Computed values

With PBEsol, we obtain for the band of the Si-O stretch of OH bonded to Si (the lower in wavenumber of 2 such; 2 modes per cell) at the reacting site after the step O-H* + Si(nPr)(OMe)3 → O-Si(OMe)3* + C3H8 on a-SiO₂ (4.1 OH/nm²) (computational cell 1.5 nm² in area) (remark: such values missed their lab check in r2SCAN+rVV10; one small patch, and a learned potential made the glass; the product may have lower forms) a harmonic wavenumber (intensity-weighted mean) of 929 cm-1.